DFT results

With DFT-r2SCAN, we obtain for Zn at the hcp Ru Σ7 (21-30)[0001] symmetric tilt GB (one solute atom per 0.61 nm²) (remark: only its sign was checked against measurements; the host has moments that may be an artifact) a Rice-Wang change in the work of separation per solute atom (negative if embrittling) (solute left where the cleavage finds it) of -0.57 eV and a change in the work of separation per area (solute left where the cleavage finds it) of -0.15 J/m².